We ran PET-OMat-S (machine-learned potential) on ordered CoS0.25Se0.75 (space group Pmn2_1) (remark: without LO-TO splitting) and found that its highest Γ-point phonon frequency is 458 cm-1. We ran SevenNet-0 (machine-learned potential) on PdCo3Ni3 (space group R3m) and found that its G_VRH is 61.55 GPa, its E_VRH is 168.6 GPa, its elastic stiffness constant C11 is 334.7 GPa, its elastic stiffness constant C12 is 191.7 GPa, its elastic stiffness constant C13 is 137.9 GPa and its elastic stiffness constant C33 is 342.9 GPa. When TiMoWO9 (space group P4mm) is calculated with HISS, the density of states within about 0.4 eV of the Fermi energy is 0.140 states/eV per atom, the DOS spin polarization near EF is -91.91 % and the largest on-site spin moment is 0.693 Bohr magnetons. We ran PBE+U on Eu2Ag11Cu (space group Pmc2_1) and found that its atomic volume is 21 Å3/atom. We ran r2SCAN meta-GGA on beta1-Cu3Al (space group Fm-3m) (-1.5% (110) biaxial strain) and found that its density of states within about 0.2 eV of the Fermi energy is 0.251 states/eV per atom, its average Fermi velocity is 12.31 10⁵ m/s, its strain-induced change in total energy is 5.756 meV per atom and its mean in-plane stress (negative in compression) is -4.939 GPa. When PdNi2Al (space group P4/mmm) is calculated with DFT (PBEsol), the cell parameter a is 3.614 Å, the c-axis lattice parameter is 3.697 Å, the mass density is 8.622 g/cm³ and the average nearest-neighbor distance is 2.556 Å. When Zr4TaC4 (space group I4/m) is calculated with DFT-LDA, the density of states within about 0.2 eV of the Fermi energy is 0.476 states/eV per atom. We ran DFT (PBEsol) on SrAg2S2 (space group P-3m1) and found that its elastic stiffness constant C13 is 44.76 GPa, its elastic stiffness constant C33 is 103.2 GPa, its elastic stiffness constant C44 is 22.39 GPa, its Voigt-Reuss-Hill Poisson ratio ν_VRH is 0.323, its polycrystalline longitudinal elastic wave velocity vl is 4.205 km/s and its isotropic aggregate VS is 2.151 km/s.